First-principles data

Calculations on TiNbMoN3 in Cm with PBEsol yield a longitudinal sound velocity v_l (polycrystalline) of 9.129 km s⁻¹, a transverse elastic wave velocity in the polycrystal of 5.459 km s⁻¹ and an elastic Debye temperature θ_D of 835.9 K.
Calculations on Mn2GaSi in P4/mmm with PBEsol yield a longitudinal sound velocity v_l (polycrystalline) of 6.007 km s⁻¹, a transverse elastic wave velocity in the polycrystal of 3.028 km s⁻¹ and an elastic Debye temperature θ_D of 442.6 K.